r²SCAN gives N on As's site next to a vacancy of As in zinc-blende GaAs [F-43m] (charge +3) (remark: such values missed their lab check, which had only other elements; one k-point can split like atoms by about 0.3 eV) a Ga 2p EB(defective) − EB(pristine) in the initial-state picture for an atom 1.6 Å from the defect centre of 1.60 eV, an initial-state EB(defective) − EB(pristine) for Ga 2p, averaged over 2 atoms 2.9 Å from the defect center of 1.13 eV, an initial-state EB(defective) − EB(pristine) for Ga 2p, averaged over 2 atoms 3.6 Å from the defect center of 1.22 eV, a Ga 2p EB(defective) − EB(pristine) in the initial-state picture for an atom 4.0 Å from the defect centre of 0.92 eV and a Ga 2p EB(defective) − EB(pristine) in the initial-state picture for an atom 4.8 Å from the defect centre of 1.20 eV.